First-principles data

ωB97M-V/SMD//B3LYP-D4 with no outer waters predicts that aqueous [W(OH)2(H2O)4]²⁺ (octahedral, triplet) has a lowest Wiberg bond order from W to hydroxide of 0.93, a highest Wiberg bond order from W to hydroxide of 0.95, a lowest Wiberg bond order from W to water of 0.30 and a highest Wiberg bond order from W to water of 0.40.